DFT results

compound, space group, case, method, remark, result
Ni7Co2Fe3(001) surface, C2, d_slab = 18.1 Å, GGA-PBEsol, -, electronic density of states near the Fermi level (within about 0.2 eV) 0.864 states/eV per atom; maximum local spin moment 2.832 μB
In3RuY2, P6_3/mmc, -, HSE, doubtful: it includes the strain energy of another functional's geometry, formation energy per atom -0.52 eV/atom